Simulation summary

NbPt2 (110) surface (#71), thickness t = 9.1 Å
functional: HSE06 hybrid DFT
remark: doubtful: it includes the strain energy of another functional's geometry
surface energy: 2.02 J/m2